a shorted capacitor of wurtzite Al0.67Sc0.33N (0001) between Al(111) electrodes, 8 cation planes thick, ordered alloy with zigzag chains of the rarer cation, fcc Al strained to fit the film, abrupt single-domain model, with 1 N removed and 1 O added for each outermost cation at its top interface, polarized toward the top interface | r2SCAN+rVV10 (remark: not checked against measurements; an electrode reconstructed; an electrode reconstructed in the reference capacitor; includes any change in the interface's reconstruction) | energy change from the stoichiometric interface (relative to N2 and O2 at 0 K, uncorrected) -2.20 eV per N replaced